Relaxed structures from a DFT study of CH3O adsorbed on Mo(321) precovered with 3.0 (CH3)3CN per nm²

They can include metastable forms and reference structures, such as a clean host or a free molecule. Learned potentials proposed many of the starting structures, and made any amorphous part.

A slab (C21H48Mo99N5O), relaxed in rev-vdW-DF2 with the first 45 atoms held:
174
Lattice="13.6343 0 0 -5.9991 12.2436 0 0 0 27.5" pbc="T T F"
Mo 0 0 6
Mo 2.363 1.36 6
Mo 4.727 2.721 6
Mo 7.09 4.081 6
Mo 9.453 5.442 6
Mo -1.818 6.802 6
Mo 0.545 8.162 6
Mo 2.909 9.523 6
Mo 5.272 10.883 6
Mo 9.271 0.291 6.841
Mo 11.635 1.652 6.841
Mo 0.364 3.012 6.841
Mo 2.727 4.373 6.841
Mo 5.09 5.733 6.841
Mo 7.453 7.093 6.841
Mo -3.818 8.454 6.841
Mo -1.454 9.814 6.841
Mo 0.909 11.175 6.841
Mo 4.908 0.583 7.683
Mo 7.272 1.943 7.683
Mo 9.635 3.304 7.683
Mo -1.636 4.664 7.683
Mo 0.727 6.025 7.683
Mo 3.09 7.385 7.683
Mo 5.454 8.745 7.683
Mo 7.817 10.106 7.683
Mo -3.454 11.466 7.683
Mo 0.545 0.875 8.525
Mo 2.909 2.235 8.525
Mo 5.272 3.595 8.525
Mo 7.635 4.956 8.525
Mo 9.998 6.316 8.525
Mo -1.272 7.677 8.525
Mo 1.091 9.037 8.525
Mo 3.454 10.397 8.525
Mo 5.817 11.758 8.525
Mo 9.817 1.166 9.366
Mo 12.18 2.526 9.366
Mo 0.909 3.887 9.366
Mo 3.272 5.247 9.366
Mo 5.636 6.608 9.366
Mo 7.999 7.968 9.366
Mo -3.272 9.328 9.366
Mo -0.909 10.689 9.366
Mo 1.454 12.049 9.366
Mo 3.085 0.118 10.217
Mo 5.448 1.467 10.211
Mo 7.811 2.839 10.207
Mo 10.176 4.19 10.2
Mo -1.081 5.547 10.231
Mo 1.28 6.918 10.222
Mo 3.653 8.282 10.227
Mo 6.015 9.639 10.215
Mo -5.273 10.984 10.233
Mo 5.846 4.5 11.034
Mo -3.042 7.214 11.041
Mo 12.389 0.418 11.091
Mo 1.108 1.771 11.062
Mo 3.471 3.119 11.08
Mo 8.2 5.858 11.064
Mo -0.713 8.56 11.073
Mo 1.669 9.947 11.069
Mo 4.027 11.294 11.063
Mo -0.367 11.574 11.85
Mo 7.971 0.716 11.895
Mo 10.356 2.057 11.857
Mo -0.913 3.416 11.908
Mo 1.46 4.767 11.912
Mo 3.833 6.125 11.899
Mo 6.196 7.518 11.905
Mo 8.587 8.854 11.894
Mo -2.704 10.213 11.917
Mo 6.026 2.347 12.747
Mo 10.739 5.077 12.741
Mo 3.682 1.007 12.783
Mo 8.38 3.735 12.757
Mo -0.516 6.414 12.814
Mo 1.836 7.816 12.76
Mo 4.208 9.118 12.779
Mo -4.629 11.867 12.774
Mo 6.57 10.553 12.85
Mo 12.893 1.219 13.52
Mo 4.056 3.965 13.45
Mo 6.342 5.331 13.544
Mo 8.799 6.709 13.455
Mo -0.125 9.452 13.469
Mo 2.17 10.801 13.456
Mo 4.429 12.193 13.508
Mo 1.566 2.587 13.591
Mo -2.532 8.071 13.604
Mo 2.035 5.549 14.228
Mo 6.796 8.237 14.22
Mo -2.048 11.052 14.241
Mo 8.532 1.591 14.322
Mo 10.803 2.925 14.305
Mo -0.473 4.188 14.313
Mo 4.263 6.899 14.274
Mo -4.588 9.65 14.287
Mo 6.182 0.196 14.368
N 6.146 11.777 14.56
N 1.332 3.883 15.304
N 6.08 6.598 15.305
N -2.794 9.34 15.316
N 7.333 0.958 15.809
O -1.825 3.821 15.896
H 5.527 9.439 15.897
H 8.144 4.881 16.017
C 6.23 11.511 16.02
H -5.24 11.839 15.986
H 3.841 3.499 16.071
H 8.596 6.606 16.137
H 7.86 10.084 16.067
H 4.244 10.626 16.094
H -2.74 5.652 16.241
H 3.042 1.922 16.253
H -0.971 7.565 16.318
H -0.22 9.178 16.255
C 5.272 10.387 16.41
C 7.662 11.137 16.419
H 10.741 0.736 16.537
H 12.385 1.396 16.48
H 5.816 4.176 16.452
C 8.007 5.799 16.613
C 3.122 2.932 16.688
C 1.757 3.62 16.705
C 6.531 6.201 16.667
C -2.354 9.206 16.734
C 11.794 0.524 16.781
C -2.327 4.798 16.803
C -0.963 8.558 16.794
H -1.598 11.244 16.75
H 0.748 1.721 16.902
H 2.516 5.662 16.95
C 5.715 5.012 17.162
H 4.653 5.279 17.24
H -3.378 7.337 17.156
C 7.366 0.978 17.278
H 6.973 8.228 17.35
C -2.289 10.613 17.345
H -3.279 11.094 17.347
H 9.372 1.847 17.421
C 0.786 2.685 17.428
H 8.049 3.038 17.416
H 10.518 4.349 17.428
H 1.09 11.064 17.421
H 2.793 11.576 17.405
H 5.222 0.612 17.465
H 5.683 2.323 17.486
H -0.227 3.102 17.471
C 1.821 4.963 17.452
H -1.51 5.153 17.455
H 0.828 5.44 17.469
C -3.343 8.362 17.539
H 9.277 8.785 17.483
H 5.295 10.209 17.497
H 7.789 11.101 17.514
H 8.41 5.633 17.625
C 6.349 7.37 17.642
H 3.531 2.849 17.706
H 5.298 7.696 17.665
C 5.975 1.324 17.823
C 8.352 2.045 17.778
H -0.622 8.454 17.837
C 1.793 11.831 17.78
H 11.884 0.386 17.871
H 6.067 4.681 18.152
H -1.904 10.59 18.377
H 1.138 2.501 18.456
H 2.163 4.827 18.49
H -3.042 8.328 18.599
H 6.641 7.066 18.66
H 5.974 1.309 18.926
H 8.372 2.067 18.881
H 1.814 11.807 18.882

A slab (C21H48Mo99N5O), relaxed in rev-vdW-DF2 with the first 45 atoms held:
174
Lattice="13.6343 0 0 -5.9991 12.2436 0 0 0 27.5" pbc="T T F"
Mo 0 0 6
Mo 2.363 1.36 6
Mo 4.727 2.721 6
Mo 7.09 4.081 6
Mo 9.453 5.442 6
Mo -1.818 6.802 6
Mo 0.545 8.162 6
Mo 2.909 9.523 6
Mo 5.272 10.883 6
Mo 9.271 0.291 6.841
Mo 11.635 1.652 6.841
Mo 0.364 3.012 6.841
Mo 2.727 4.373 6.841
Mo 5.09 5.733 6.841
Mo 7.453 7.093 6.841
Mo -3.818 8.454 6.841
Mo -1.454 9.814 6.841
Mo 0.909 11.175 6.841
Mo 4.908 0.583 7.683
Mo 7.272 1.943 7.683
Mo 9.635 3.304 7.683
Mo -1.636 4.664 7.683
Mo 0.727 6.025 7.683
Mo 3.09 7.385 7.683
Mo 5.454 8.745 7.683
Mo 7.817 10.106 7.683
Mo -3.454 11.466 7.683
Mo 0.545 0.875 8.525
Mo 2.909 2.235 8.525
Mo 5.272 3.595 8.525
Mo 7.635 4.956 8.525
Mo 9.998 6.316 8.525
Mo -1.272 7.677 8.525
Mo 1.091 9.037 8.525
Mo 3.454 10.397 8.525
Mo 5.817 11.758 8.525
Mo 9.817 1.166 9.366
Mo 12.18 2.526 9.366
Mo 0.909 3.887 9.366
Mo 3.272 5.247 9.366
Mo 5.636 6.608 9.366
Mo 7.999 7.968 9.366
Mo -3.272 9.328 9.366
Mo -0.909 10.689 9.366
Mo 1.454 12.049 9.366
Mo 3.092 0.11 10.217
Mo 5.47 1.472 10.217
Mo 7.807 2.823 10.233
Mo 10.18 4.197 10.203
Mo -1.097 5.553 10.21
Mo 1.272 6.905 10.212
Mo 3.634 8.274 10.205
Mo 6.009 9.624 10.217
Mo -5.261 11.001 10.194
Mo 1.667 9.931 11.035
Mo 12.398 0.409 11.06
Mo 1.126 1.781 11.099
Mo 3.489 3.131 11.089
Mo 5.837 4.5 11.086
Mo 8.19 5.859 11.052
Mo -3.072 7.209 11.083
Mo -0.705 8.585 11.057
Mo 4.029 11.3 11.059
Mo 8.018 0.692 11.921
Mo 10.386 2.078 11.887
Mo -0.895 3.413 11.873
Mo 1.445 4.805 11.898
Mo 3.816 6.133 11.868
Mo 6.187 7.51 11.894
Mo 8.555 8.866 11.881
Mo -2.728 10.238 11.906
Mo -0.339 11.576 11.889
Mo 8.441 3.734 12.729
Mo 1.841 7.815 12.748
Mo 4.185 9.142 12.745
Mo 6.565 10.506 12.742
Mo 3.722 0.99 12.751
Mo 10.764 5.047 12.755
Mo -0.535 6.421 12.757
Mo -4.737 11.898 12.822
Mo 6.043 2.357 12.917
Mo 12.832 1.336 13.547
Mo 1.64 2.568 13.542
Mo 3.914 4.016 13.541
Mo 6.374 5.339 13.502
Mo -2.519 8.019 13.529
Mo -0.231 9.436 13.455
Mo 2.208 10.767 13.532
Mo 4.599 12.134 13.458
Mo 8.687 6.662 13.568
Mo 8.643 1.438 14.24
Mo 10.939 2.934 14.242
Mo -4.602 9.532 14.207
Mo 6.112 0.034 14.302
Mo 2.013 5.646 14.309
Mo 4.258 6.996 14.311
Mo 6.646 8.352 14.263
Mo -2.15 11.101 14.255
Mo -0.367 4.316 14.383
N 0.919 0.813 14.567
N 5.694 3.669 14.586
N 9.703 7.785 15.098
N 1.87 11.998 15.323
H 3.237 0.467 15.812
H 8.059 3.78 15.786
N 0.783 5.092 15.806
O 5.335 7.968 15.835
H 7.594 10.847 15.882
C 1.067 0.493 16.013
H 2.674 9.491 15.994
H -3.552 11.035 15.959
H 5.129 1.497 16.126
H 7.532 2.072 16.093
C 5.916 3.527 16.052
H 10.426 5.401 16.151
H 12.604 0.004 16.316
H 4.33 11.404 16.323
C -3.559 12.11 16.304
H 3.914 2.764 16.396
C 7.368 3.139 16.352
H 6.4 5.619 16.424
H 8.69 5.652 16.431
H -1.635 7.497 16.385
H 1.727 2.502 16.48
H 4.657 5.249 16.485
C 9.847 7.47 16.542
H 0.979 9.716 16.491
C 7.594 11.787 16.474
C 4.956 2.479 16.613
H -0.02 2.247 16.66
C 5.659 4.87 16.749
H 0.265 7.514 16.651
C 2.018 9.987 16.732
C 2.19 11.505 16.692
C 0.966 1.784 16.819
C 9.695 5.962 16.756
H -2.328 9.049 16.895
H 9.797 0.711 17.027
H 1.981 7.238 16.962
H 7.761 7.887 16.963
C -2.416 7.955 17.008
C 3.638 11.864 17.051
C 0.772 5.466 17.232
C 5.169 8.279 17.21
C 0.965 6.988 17.309
C 8.751 8.183 17.34
H 8.843 9.277 17.255
H 7.598 3.229 17.427
H -1.399 5.456 17.358
H 5.489 9.316 17.405
H 0.182 11.898 17.442
H -3.334 12.069 17.381
H 2.894 5.04 17.464
H 4.111 8.174 17.493
H 7.712 11.541 17.543
H 5.086 2.356 17.701
H 2.259 9.601 17.736
C 1.226 12.105 17.73
H 7.352 0.945 17.839
H 5.72 4.761 17.845
H 9.818 5.693 17.818
H 5.769 7.594 17.833
H 1.102 1.59 17.896
H -0.639 3.942 17.893
C -0.542 5.037 17.895
C 1.954 4.835 17.993
H 1.846 3.753 18.112
H -2.233 7.693 18.062
H 3.896 11.494 18.057
H 0.843 7.356 18.341
H 8.811 7.918 18.409
H 1.406 11.643 18.713
H -0.582 5.383 18.941
H 2.018 5.282 18.998

A slab (C21H48Mo99N5O), relaxed in rev-vdW-DF2 with the first 45 atoms held:
174
Lattice="13.6343 0 0 -5.9991 12.2436 0 0 0 27.5" pbc="T T F"
Mo 0 0 6
Mo 2.363 1.36 6
Mo 4.727 2.721 6
Mo 7.09 4.081 6
Mo 9.453 5.442 6
Mo -1.818 6.802 6
Mo 0.545 8.162 6
Mo 2.909 9.523 6
Mo 5.272 10.883 6
Mo 9.271 0.291 6.841
Mo 11.635 1.652 6.841
Mo 0.364 3.012 6.841
Mo 2.727 4.373 6.841
Mo 5.09 5.733 6.841
Mo 7.453 7.093 6.841
Mo -3.818 8.454 6.841
Mo -1.454 9.814 6.841
Mo 0.909 11.175 6.841
Mo 4.908 0.583 7.683
Mo 7.272 1.943 7.683
Mo 9.635 3.304 7.683
Mo -1.636 4.664 7.683
Mo 0.727 6.025 7.683
Mo 3.09 7.385 7.683
Mo 5.454 8.745 7.683
Mo 7.817 10.106 7.683
Mo -3.454 11.466 7.683
Mo 0.545 0.875 8.525
Mo 2.909 2.235 8.525
Mo 5.272 3.595 8.525
Mo 7.635 4.956 8.525
Mo 9.998 6.316 8.525
Mo -1.272 7.677 8.525
Mo 1.091 9.037 8.525
Mo 3.454 10.397 8.525
Mo 5.817 11.758 8.525
Mo 9.817 1.166 9.366
Mo 12.18 2.526 9.366
Mo 0.909 3.887 9.366
Mo 3.272 5.247 9.366
Mo 5.636 6.608 9.366
Mo 7.999 7.968 9.366
Mo -3.272 9.328 9.366
Mo -0.909 10.689 9.366
Mo 1.454 12.049 9.366
Mo 3.088 0.106 10.234
Mo 5.448 1.481 10.217
Mo 7.815 2.832 10.216
Mo 10.176 4.194 10.22
Mo -1.111 5.556 10.203
Mo 1.266 6.91 10.212
Mo 3.64 8.271 10.217
Mo 6.014 9.641 10.228
Mo -5.259 10.994 10.212
Mo 8.203 5.857 11.04
Mo -0.689 8.566 11.037
Mo 12.395 0.422 11.07
Mo 1.118 1.766 11.097
Mo 3.467 3.133 11.084
Mo 5.838 4.497 11.072
Mo -3.072 7.209 11.07
Mo 1.654 9.922 11.064
Mo 4.041 11.31 11.063
Mo 7.99 0.692 11.847
Mo 1.434 4.793 11.82
Mo 10.349 2.074 11.915
Mo -0.889 3.431 11.905
Mo 3.78 6.121 11.89
Mo 6.168 7.473 11.915
Mo 8.556 8.866 11.906
Mo -2.695 10.21 11.886
Mo -0.348 11.567 11.913
Mo 8.378 3.706 12.749
Mo 3.736 0.964 12.787
Mo 6.046 2.36 12.77
Mo 10.717 5.093 12.771
Mo -0.506 6.435 12.752
Mo 1.865 7.772 12.764
Mo 4.19 9.136 12.755
Mo 6.584 10.469 12.784
Mo -4.698 11.895 12.853
Mo 2.233 10.805 13.445
Mo 12.816 1.279 13.544
Mo 1.618 2.606 13.526
Mo 3.936 3.995 13.469
Mo 6.319 5.362 13.452
Mo 8.683 6.68 13.548
Mo -2.486 8.062 13.452
Mo 4.548 12.143 13.457
Mo -0.172 9.421 13.561
Mo 6.303 0.14 14.243
Mo -0.389 4.27 14.203
Mo -4.464 9.555 14.245
Mo 8.515 1.526 14.336
Mo 10.894 2.905 14.338
Mo 1.987 5.596 14.333
Mo 6.653 8.299 14.298
Mo -2.216 10.991 14.294
Mo 4.3 7.011 14.464
N 0.949 0.893 14.566
N 8.457 7.916 15.316
N -0.405 10.675 15.304
N 9.704 2.218 15.786
H 3.276 0.662 15.905
N 3.072 6.237 15.855
O 5.35 8.168 15.905
H 4.733 10.165 15.853
C 1.095 0.645 16.028
H 7.674 10.979 15.957
H -3.502 11.219 16.014
H 10.173 5.867 16.074
H 1.58 8.905 16.136
H -2.724 7.475 16.241
H 2.125 10.607 16.2
H 12.635 0.132 16.281
C 2.47 0.053 16.36
H 7.709 5.563 16.408
H 0.022 2.463 16.547
H 1.796 2.646 16.501
C 7.627 11.942 16.501
H 3.614 3.733 16.591
H -0.763 8.312 16.634
C 4.936 9.356 16.582
C 10.169 6.787 16.681
C 8.778 7.432 16.687
C 1.472 9.855 16.684
C 0.017 10.335 16.688
C 0.978 1.97 16.791
H 1.141 4.716 16.88
H 6.516 0.161 17.15
H 4.979 4.758 17.085
C 7.744 6.392 17.135
H 7.458 2.096 17.243
C 3.041 5.744 17.242
H 6.742 6.837 17.195
H 4.024 9.156 17.157
H 9.007 0.067 17.27
H 10.772 0.289 17.348
C 9.64 2.152 17.251
C 3.938 4.491 17.323
C -0.863 9.218 17.252
H -1.922 9.518 17.255
H 5.736 9.678 17.271
H 2.636 0.003 17.447
H 8.143 3.723 17.419
H -4.139 9.381 17.357
H 10.68 4.048 17.525
H 11.742 2.616 17.581
C 1.586 5.409 17.616
H 0.976 6.325 17.624
C -0.102 11.591 17.565
H 7.708 11.749 17.583
H -1.142 11.944 17.611
C 9.808 0.689 17.696
C 8.268 2.674 17.712
H -3.141 6.539 17.706
C 8.758 8.62 17.658
H 7.764 9.09 17.674
H 1.832 9.711 17.717
H 1.024 1.806 17.881
C 10.755 3.007 17.869
H 4.607 7.054 18.011
H 8.015 5.985 18.122
C 3.568 6.782 18.24
H 2.944 7.686 18.223
H 3.907 4.05 18.333
H -0.569 8.972 18.286
H 1.526 4.933 18.608
H 0.243 11.39 18.592
H 9.003 8.289 18.679
H 9.77 0.61 18.794
H 8.168 2.596 18.807
H 10.689 2.997 18.97
H 3.534 6.364 19.258

A slab (C21H48Mo99N5O), relaxed in rev-vdW-DF2 with the first 45 atoms held:
174
Lattice="13.6343 0 0 -5.9991 12.2436 0 0 0 27.5" pbc="T T F"
Mo 0 0 6
Mo 2.363 1.36 6
Mo 4.727 2.721 6
Mo 7.09 4.081 6
Mo 9.453 5.442 6
Mo -1.818 6.802 6
Mo 0.545 8.162 6
Mo 2.909 9.523 6
Mo 5.272 10.883 6
Mo 9.271 0.291 6.841
Mo 11.635 1.652 6.841
Mo 0.364 3.012 6.841
Mo 2.727 4.373 6.841
Mo 5.09 5.733 6.841
Mo 7.453 7.093 6.841
Mo -3.818 8.454 6.841
Mo -1.454 9.814 6.841
Mo 0.909 11.175 6.841
Mo 4.908 0.583 7.683
Mo 7.272 1.943 7.683
Mo 9.635 3.304 7.683
Mo -1.636 4.664 7.683
Mo 0.727 6.025 7.683
Mo 3.09 7.385 7.683
Mo 5.454 8.745 7.683
Mo 7.817 10.106 7.683
Mo -3.454 11.466 7.683
Mo 0.545 0.875 8.525
Mo 2.909 2.235 8.525
Mo 5.272 3.595 8.525
Mo 7.635 4.956 8.525
Mo 9.998 6.316 8.525
Mo -1.272 7.677 8.525
Mo 1.091 9.037 8.525
Mo 3.454 10.397 8.525
Mo 5.817 11.758 8.525
Mo 9.817 1.166 9.366
Mo 12.18 2.526 9.366
Mo 0.909 3.887 9.366
Mo 3.272 5.247 9.366
Mo 5.636 6.608 9.366
Mo 7.999 7.968 9.366
Mo -3.272 9.328 9.366
Mo -0.909 10.689 9.366
Mo 1.454 12.049 9.366
Mo 3.091 0.112 10.197
Mo 5.468 1.473 10.227
Mo 7.833 2.84 10.214
Mo 10.18 4.194 10.229
Mo -1.077 5.551 10.21
Mo 1.259 6.909 10.223
Mo 3.637 8.281 10.191
Mo 5.985 9.632 10.209
Mo -5.265 10.977 10.206
Mo 12.399 0.433 11.043
Mo 1.106 1.766 11.01
Mo 3.485 3.134 11.074
Mo 5.841 4.483 11.083
Mo 8.198 5.868 11.099
Mo -3.066 7.208 11.089
Mo -0.704 8.57 11.089
Mo 1.674 9.935 11.073
Mo 4.022 11.301 11.065
Mo 8.01 0.713 11.915
Mo 10.397 2.078 11.882
Mo -0.863 3.438 11.911
Mo 1.488 4.785 11.892
Mo 3.814 6.148 11.864
Mo 6.149 7.481 11.887
Mo 8.526 8.881 11.883
Mo -2.7 10.221 11.889
Mo -0.342 11.574 11.867
Mo 3.631 0.989 12.722
Mo 10.809 5.046 12.749
Mo 1.914 7.843 12.727
Mo 6.567 10.497 12.731
Mo -4.713 11.898 12.736
Mo 6.005 2.331 12.764
Mo 4.217 9.155 12.788
Mo 8.369 3.725 12.853
Mo -0.491 6.447 12.903
Mo 4.595 12.142 13.437
Mo 12.919 1.265 13.464
Mo 1.637 2.567 13.522
Mo 4.002 3.974 13.546
Mo 6.233 5.425 13.543
Mo 8.687 6.668 13.536
Mo -2.65 8.048 13.531
Mo -0.176 9.371 13.535
Mo 2.157 10.773 13.59
Mo 6.034 0.074 14.24
Mo 8.622 1.383 14.236
Mo 10.939 2.889 14.244
Mo 2.069 5.586 14.205
Mo -2.221 11.057 14.204
Mo -0.38 4.168 14.27
Mo -4.554 9.719 14.278
Mo 6.719 8.437 14.353
Mo 4.347 7.079 14.453
N 7.99 4.937 14.562
N -0.9 7.699 14.601
N 2.481 3.68 15.091
N 1.765 12.13 15.355
H 10.317 4.637 15.735
N 7.775 9.438 15.734
H 7.111 2.756 15.936
H 1.445 7.803 15.926
H 9.552 2.979 15.983
C 8.165 4.667 16.015
H 0.894 6.069 16.025
H 2.958 1.157 16.069
H -1.392 5.406 16.061
C -0.727 7.49 16.064
H 4.414 2.153 16.263
H 6.082 4.141 16.318
C 9.55 4.063 16.291
H -2.686 6.599 16.305
O 4.298 7.44 16.321
H 6.049 11.476 16.256
C 0.723 7.118 16.391
H -0.56 9.633 16.438
H 3.236 10.116 16.41
H -5.152 11.979 16.372
H 0.66 2.157 16.48
C 2.552 3.254 16.519
C 7.079 3.707 16.5
H 8.776 6.723 16.464
H 1.512 9.719 16.537
C -1.64 6.372 16.556
H 7.037 6.41 16.635
C 3.398 1.981 16.655
H -2.195 8.975 16.668
H 9.999 0.32 16.83
C 8.037 5.978 16.8
C -1.122 8.768 16.822
H 5.395 9.925 16.824
C 1.945 11.823 16.802
H 0.503 3.88 16.941
H 4.168 4.644 16.945
C 1.135 2.977 17.043
C 7.558 10.116 17.02
C 2.307 10.346 16.956
C 6.141 10.704 17.039
H -0.212 11.583 17.105
H -4.031 10.868 17.206
C -5.063 11.257 17.199
H 2.555 5.267 17.347
C 9.068 0.435 17.404
H 8.789 1.499 17.416
H 9.817 4.071 17.36
C 3.187 4.368 17.355
H 6.4 0.971 17.471
H 0.896 7.08 17.479
C 0.633 12.141 17.539
H 7.192 3.495 17.577
H -1.541 6.227 17.645
H 3.466 1.673 17.711
C 4.297 7.443 17.719
H 8.174 5.806 17.88
H -0.928 8.667 17.903
H 2.444 10.081 18.018
H 5.914 11.16 18.017
H 1.151 2.704 18.111
H 4.938 6.636 18.118
H 3.272 7.294 18.1
H 7.02 8.279 18.077
H 4.666 8.408 18.103
H 8.755 8.681 18.138
C 7.739 9.104 18.163
H -5.239 11.786 18.151
H 9.262 0.13 18.445
H 3.315 4.045 18.401
H 0.708 11.872 18.605
H 7.591 9.598 19.137

A slab (C20H45Mo99N5), relaxed in rev-vdW-DF2 with the first 45 atoms held:
169
Lattice="13.6343 0 0 -5.9991 12.2436 0 0 0 27.5" pbc="T T F"
Mo 0 0 6
Mo 2.363 1.36 6
Mo 4.727 2.721 6
Mo 7.09 4.081 6
Mo 9.453 5.442 6
Mo -1.818 6.802 6
Mo 0.545 8.162 6
Mo 2.909 9.523 6
Mo 5.272 10.883 6
Mo 9.271 0.291 6.841
Mo 11.635 1.652 6.841
Mo 0.364 3.012 6.841
Mo 2.727 4.373 6.841
Mo 5.09 5.733 6.841
Mo 7.453 7.093 6.841
Mo -3.818 8.454 6.841
Mo -1.454 9.814 6.841
Mo 0.909 11.175 6.841
Mo 4.908 0.583 7.683
Mo 7.272 1.943 7.683
Mo 9.635 3.304 7.683
Mo -1.636 4.664 7.683
Mo 0.727 6.025 7.683
Mo 3.09 7.385 7.683
Mo 5.454 8.745 7.683
Mo 7.817 10.106 7.683
Mo -3.454 11.466 7.683
Mo 0.545 0.875 8.525
Mo 2.909 2.235 8.525
Mo 5.272 3.595 8.525
Mo 7.635 4.956 8.525
Mo 9.998 6.316 8.525
Mo -1.272 7.677 8.525
Mo 1.091 9.037 8.525
Mo 3.454 10.397 8.525
Mo 5.817 11.758 8.525
Mo 9.817 1.166 9.366
Mo 12.18 2.526 9.366
Mo 0.909 3.887 9.366
Mo 3.272 5.247 9.366
Mo 5.636 6.608 9.366
Mo 7.999 7.968 9.366
Mo -3.272 9.328 9.366
Mo -0.909 10.689 9.366
Mo 1.454 12.049 9.366
Mo 3.085 0.118 10.217
Mo 5.449 1.466 10.211
Mo 7.821 2.836 10.212
Mo 10.179 4.192 10.201
Mo -1.082 5.551 10.222
Mo 1.283 6.919 10.22
Mo 3.657 8.283 10.229
Mo 6.018 9.639 10.218
Mo -5.272 10.985 10.238
Mo 5.846 4.498 11.03
Mo -3.048 7.213 11.039
Mo 12.396 0.414 11.097
Mo 1.113 1.77 11.073
Mo 3.472 3.12 11.08
Mo 8.198 5.857 11.063
Mo -0.709 8.561 11.07
Mo 1.67 9.946 11.068
Mo 4.03 11.299 11.066
Mo 7.975 0.713 11.899
Mo 10.385 2.074 11.899
Mo -0.896 3.419 11.888
Mo 1.464 4.77 11.912
Mo 3.838 6.127 11.897
Mo 6.2 7.522 11.911
Mo 8.585 8.854 11.902
Mo -2.704 10.217 11.915
Mo -0.368 11.571 11.85
Mo 6.026 2.344 12.742
Mo 10.739 5.099 12.746
Mo 3.675 1.015 12.785
Mo 8.359 3.739 12.753
Mo -0.519 6.432 12.789
Mo 1.842 7.815 12.758
Mo 4.213 9.12 12.787
Mo -4.625 11.865 12.789
Mo 6.576 10.553 12.875
Mo 4.053 3.965 13.443
Mo 12.903 1.206 13.541
Mo 6.345 5.33 13.536
Mo 8.793 6.7 13.464
Mo -0.122 9.445 13.467
Mo 2.173 10.794 13.461
Mo 4.425 12.169 13.517
Mo 1.578 2.591 13.595
Mo -2.525 8.06 13.575
Mo 10.842 2.913 14.222
Mo 2.031 5.546 14.22
Mo 6.808 8.236 14.24
Mo -2.069 11.029 14.238
Mo 6.158 0.174 14.35
Mo 8.513 1.563 14.319
Mo -0.526 4.191 14.252
Mo 4.268 6.892 14.273
Mo -4.574 9.622 14.298
N 6.137 11.78 14.586
N 1.244 3.926 15.299
N 6.086 6.572 15.301
N -2.758 9.321 15.313
N 7.334 0.909 15.791
H 8.015 4.655 15.944
H 8.614 6.331 16.044
H 5.769 9.404 15.992
H -0.539 7.874 16.076
H 4.324 10.419 16.068
C 6.193 11.547 16.055
H -5.321 12.114 16.127
H 7.986 10.332 16.156
H -0.252 9.624 16.306
H 12.046 1.451 16.446
H 3.633 3.332 16.359
H 5.644 4.146 16.408
C 5.356 10.329 16.441
H 10.507 0.575 16.527
H 2.64 1.866 16.459
C 7.971 5.58 16.541
H -2.812 6.88 16.543
C 7.638 11.337 16.515
C 6.534 6.106 16.644
C 1.526 3.715 16.744
C -0.792 8.745 16.705
C -2.308 8.993 16.696
C 11.577 0.513 16.778
C 2.792 2.868 16.895
H 2.489 5.676 16.919
H 0.269 1.974 16.989
C 5.624 4.978 17.131
H 4.587 5.332 17.225
C -3.017 7.736 17.205
H 9.531 7.899 17.237
H -2.225 11.11 17.22
H 5.186 0.303 17.262
C 7.28 0.888 17.258
H -0.59 3.518 17.258
H 0.756 5.667 17.338
H 7.151 8.081 17.344
H 1.18 10.955 17.344
H 5.451 2.058 17.363
C 0.363 2.981 17.412
C 1.692 5.09 17.413
H 2.832 11.605 17.435
H 9.192 1.917 17.538
H 7.775 2.99 17.498
H 8.403 5.381 17.536
H 5.349 10.189 17.534
C 6.475 7.265 17.647
C -2.652 10.174 17.615
H 7.707 11.299 17.614
C 5.824 1.084 17.703
H 5.452 7.667 17.713
H -0.426 8.556 17.728
H -3.742 10.304 17.688
C 8.141 2.016 17.845
C 1.794 11.768 17.755
H 11.682 0.425 17.872
H 3.07 2.754 17.956
H 5.953 4.602 18.113
H -2.674 7.484 18.222
H 0.535 2.888 18.497
H 1.957 4.986 18.477
H 6.779 6.919 18.647
H -2.253 10.014 18.629
H 5.732 1.03 18.8
H 8.1 1.999 18.946
H 1.755 11.72 18.855
